PBEsol+D3 run on Cd3Hg2Se2Te3 (R3m), P substituting for Te (next to 3 Cd and 1 Hg), 11.1% P finished: theoretical gap between filled and empty levels = 0.000 eV
MACE-MPA-0 (machine-learned potential) run on CdMg3O4 (Pm) finished: elastic Debye temperature = 424.9 K
DFT (LDA) run on HfZrO4(100) surface (Pmmn), slab thickness = 7.1 Å finished: electron affinity = 2.61 eV
SCAN run on Ga2AlPAs2 (P3m1) finished: theoretical smallest direct gap = 1.370 eV
PBE+D3(BJ) run on TaNbS2Se2 (Cm) finished: density of states within about 0.2 eV of the Fermi level = 0.680 states/eV per atom
DFT-PBEsol run on TiIrO4 (Cmmm) finished: formation energy = -1.95 eV per atom
PET-MAD-S 1.6 (machine-learned potential) run on CdSnSeTe (R3m) (remark: without LO-TO splitting) finished: highest zone-center phonon frequency = 143 cm⁻¹
DFT-PBEsol run on TaNbC2 (P-6m2), neutral Nb vacancy, 36-atom cell, from the pure elements finished: formation energy = 4.58 eV